Computed values

compound, symmetry, system, functional, average DOS within approximately ±0.4 eV of the Fermi level [states/eV per atom], spin polarisation of the electronic states near the Fermi level [%], net spin magnetization integrated over the cell [μB], highest spin moment of any atom [μB]
TiFe₂Ir, #216, "Ru(Ir) defect, 1 out of 8", PBEsol, 0.540, -9.02, 39.09, 2.879